formula  system  functional  remark  reaction energy with the products still adsorbed, referenced to the separated reactants [eV]
clean Ru(0001) surface  reaction HfI4 → HfI3* + I* at a full inhibitor layer of aniline (bound by aniline → C6H6N* + ½ H2; 1.9 per nm²), 1.57 nm² cell  rev-vdW-DF2//r2SCAN+rVV10  not checked against measurements; the inhibitors move aside, over an unknown barrier  -3.66